First-principles data

langbeinite-type Cs2Mg2W3O12 was studied in r2SCAN shifted to the HSE06 gap, where its absorption threshold for vertical transitions at α = 10 μm⁻¹ equals 6.55 eV, its coefficient of direct absorption for 589 nm light equals 0.00 per μm and its maximum theoretical PV efficiency for a 0.5-micrometer-thick absorber (direct absorption only) equals 0.0 %.
K3NaTc2O8 [C2/m] was studied in r2SCAN shifted to the HSE06 gap, where its absorption threshold for vertical transitions at α = 10 μm⁻¹ equals 1.83 eV and its maximum theoretical PV efficiency for a 0.5-micrometer-thick absorber (direct absorption only) equals 23.1 %.
Within r2SCAN+U shifted to the HSE06 gap, cubic Pb2NiWO6 (lead nickel tungsten oxide) [Fm-3m] is found to have an absorption threshold for vertical transitions at α = 10 μm⁻¹ of 4.19 eV, a coefficient of direct absorption for 589 nm light of 0.00 per μm and a maximum theoretical PV efficiency for a 0.5-micrometer-thick absorber (direct absorption only) of 0.1 %.
Within r2SCAN+U+rVV10 shifted to the HSE06 gap, WOF3 [C2/m] is found to have an absorption threshold for vertical transitions at α = 10 μm⁻¹ of 1.05 eV and a maximum theoretical PV efficiency for a 0.5-micrometer-thick absorber (direct absorption only) of 19.0 %.
cubic Cs2PaUO6 (cesium protactinium uranium oxide) [Fm-3m] was studied in r2SCAN shifted to the HSE06 gap, where its absorption threshold for vertical transitions at α = 10 μm⁻¹ equals 5.65 eV, its coefficient of direct absorption for 589 nm light equals 0.00 per μm and its maximum theoretical PV efficiency for a 0.5-micrometer-thick absorber (direct absorption only) equals 0.0 %.
Within r2SCAN shifted to the HSE06 gap, BaNpF6 [Fm-3m] is found to have an absorption threshold for vertical transitions at α = 10 μm⁻¹ of 8.09 eV, a coefficient of direct absorption for 589 nm light of 0.00 per μm and a maximum theoretical PV efficiency for a 0.5-micrometer-thick absorber (direct absorption only) of 0.0 %.
K6CaI8 [Fm-3m] was studied in r2SCAN shifted to the HSE06 gap+SOC, where its absorption threshold for vertical transitions at α = 10 μm⁻¹ equals 5.42 eV, its coefficient of direct absorption for 589 nm light equals 0.00 per μm and its maximum theoretical PV efficiency for a 0.5-micrometer-thick absorber (direct absorption only) equals 0.0 %.
CaPuF6 [Fm-3m] was studied in r2SCAN shifted to the HSE06 gap, where its absorption threshold for vertical transitions at α = 10 μm⁻¹ equals 7.52 eV, its coefficient of direct absorption for 589 nm light equals 0.00 per μm and its maximum theoretical PV efficiency for a 0.5-micrometer-thick absorber (direct absorption only) equals 0.0 %.